body-centered cubic Ta was studied in r2SCAN+D4, where its formation enthalpy equals 0.00 eV per atom.

ScAlTe3 in Cmc21, no. 36 was studied in rev-vdW-DF2, where its formation enthalpy equals -0.83 eV per atom.